| crystal | case | method | remark | ε(-2/-3) − E$_{VBM}$, InAs [eV] |
|---|---|---|---|---|
| near-interfacial As vacancy in the Al$_2$O$_3$/InAs(001) heterostructure (In-terminated substrate) | interface 1, upper (001) surface of InAs, cation-terminated, adjoining Al$_2$O$_3$: site 2.0 Å within InAs, bonded to 4 In | r2SCAN | one site in one model; one charge is only metastable; includes a wider rearrangement of the stack; not converged with the cell's size; the same calculation in HSE06 missed its lab check | 0.90 |